* La4Sb2Zn (space group I-42d, No. 122): r2SCAN+rVV10 volume 31.4 Å³/atom
* Ca2NNaTe (space group Imma, No. 74): HSE06+D3 net moment 0.00 μB/atom
* VAl14 (space group P42/mnm): r2SCAN meta-GGA volume 15.8 Å³/atom
* Mg19Cd5Te23 (space group Amm2): r2SCAN+rVV10 volume 33.3 Å³/atom
* Ag15Mg8InGe8Se32 (space group P2), (110) surface: r2SCAN meta-GGA surface energy 0.39 J/m2
* GaSb6Ti10(21-30) slab (space group P-31m, No. 162): r2SCAN meta-GGA work function 4.30 eV
* gallium(III) antimonide (GaSb): r2SCAN meta-GGA density 5.51 g/cm³, energy above competing phases -232 meV/atom, cohesive energy 2.92 eV/atom; vs measured: density = 5.62 g/cm³ (zincblende), cohesive energy = 580 kJ/mol, or 3.01 eV per atom (zinc blende)
* Mn4Pt5 (space group I4/mmm): DFT-LDA bulk modulus 218 GPa
* Sc2ReSi2 (space group P4/mbm): r2SCAN, for its lowest face surface energy 1.97 J/m², work function 4.15 eV
* Bi3Sc4Te (space group Cmmm, No. 65), neutral Te vacancy defect: r2SCAN+rVV10 change of the net moment by a vacancy 0.00 μB
* Cr3Nb9S16(001) slab (space group C2/m, No. 12): r2SCAN meta-GGA adsorption energy of whole CH4 in r2SCAN -0.36 eV
* WMo2N3 (space group P4/mmm): r2SCAN meta-GGA theoretical band gap 0.00 eV